La3AgSiS7(10-10) slab (space group P63), top layer S, then S and La, from the bulk band edges | DFT-r2SCAN | electron affinity (EA): 3.64 eV
GaMoO4 (space group I41md), (110) surface, ending in half a plane of O over half a plane of O, GaMo, 2 O, 2 O and GaMo, from the bulk band edges | r²SCAN+U | electron affinity (EA): 5.36 eV
Sc8Te3(20-1) slab (space group C2/m), top layer Te, then Sc (out of ScTe) and Te | DFT-r2SCAN | work function φ: 3.73 eV
diselenium pentoxide(100) slab (space group P21/c), top layer 2 O, then 3 O, from the bulk band edges | r²SCAN+rVV10 | electron affinity (EA): 4.85 eV
Na3AgO2 (space group Ibam), Na_i | DFT-HSE06 | trap level Et − Ev (+1/0): 2.08 eV | trap depth Ec − Et (+1/0): 0.20 eV
Bi2TeO6 (space group P21/c), Gd_Bi | r²SCAN with HSE06 band edges (remark: 4f levels left out) | trap level Et − Ev (+1/0): 1.00 eV | trap depth Ec − Et (+1/0): 3.91 eV | trap level Et − Ev (0/-2): 3.60 eV | trap depth Ec − Et (0/-2): 1.32 eV
Cu2ZnSiSe2S2(100) slab (space group C2), top layer half a plane of Cu, then SeS, from the bulk band edges | DFT-r2SCAN | electron affinity (EA): 3.47 eV
Hg2ZnTe3 (space group Cc), Al on Zn's site | r²SCAN+rVV10 with HSE06 band edges (remark: further charges may be stable) | trap level Et − Ev (+1/0): 0.66 eV | trap depth Ec − Et (+1/0): 0.00 eV
Sr2BiIrO6(111) slab (space group P21/c), top layer O, then O and 2 O | DFT-r2SCAN | Ir magnetic moment (topmost sites, within atomic spheres): 0.70 μB
boron thiophosphate (space group I222), V_S | r²SCAN+rVV10 with HSE06 band edges (remark: further charges may be stable) | trap level Et − Ev (+1/0): 0.21 eV | trap depth Ec − Et (+1/0): 2.88 eV
lithium tetrafluoroaurate (space group C2/c), Au_Li, growth conditions most conducive to defect formation | r²SCAN with HSE06 band edges (remark: further charges may be stable) | defect formation energy at mid-gap: 1.27 eV
MgAl4O7 (space group C2/c), (001) surface, ending in O over 2 O | DFT-r2SCAN | specific surface energy: 1.37 J m-2
FeRhSe2 (space group P-4m2) | r²SCAN+rVV10 | relaxation strain of the exfoliated layer: -0.2 % | stacking period per layer in the parent crystal: 5.68 Å | closest atomic contact between neighboring layers: 3.66 Å
Cr2As(100) slab (space group P4/nmm), top layer Cr2As, then Cr2As | DFT-r2SCAN | surface relaxation Δz of the outer As atoms (relative to the slab center, outward positive): 0.06 Å
Hf2MnZn(100) slab (space group P4/mmm), top layer 2 Hf, then MnZn | DFT-r2SCAN | work function φ: 4.01 eV
hafnon (hafnium silicate), Si_Hf | DFT-HSE06 | μ_spin(q = +1): 1 μB | μ_spin(q = 0): 0 μB | μ_spin(q = -1): 1 μB | μ_spin(q = -2): 0 μB
CuMn2O4 (space group I41/amd), (001) surface, ending in half a plane of Cu over 2 O | DFT-r2SCAN | Mn magnetic moment (topmost sites, within atomic spheres): 3.22 μB
FeNbF6(01-1) slab (space group P-1), top layer F, then 2 F, from the bulk band edges | DFT-HSE06 | valence band maximum below the vacuum level: 6.25 eV
PtSiSb (space group Pbca), Sn_Sb | r²SCAN with HSE06 band edges | trap level Et − Ev (0/-1): 0.00 eV | trap depth Ec − Et (0/-1): 0.38 eV
ZnSO4 (space group Pnma), (100) surface, ending in half a plane of Zn over 3 O, from the bulk band edges | DFT-HSE06 | electron affinity (EA): 2.17 eV
Sr5(BO3)3F (space group Pnma), V_F⁰, in the fluorine-rich limit | DFT-r2SCAN | formation enthalpy: 6.72 eV
α-Al2O3 (space group R-3c), Ca on Al's site next to interstitial Cu | PBE0 | trap level Et − Ev (+2/+1): 1.56 eV | trap level Et − Ev (+1/0): 3.50 eV
orthorhombic yttrium fluoride (space group Pnma), La_Y | r²SCAN with HSE06 band edges | N_unpaired (q = 0): 0.00 | N_unpaired (q = -1): 1
cuprite cuprous oxide(111) slab, top layer O, then 4 Cu | DFT-r2SCAN | specific surface energy: 0.83 J m-2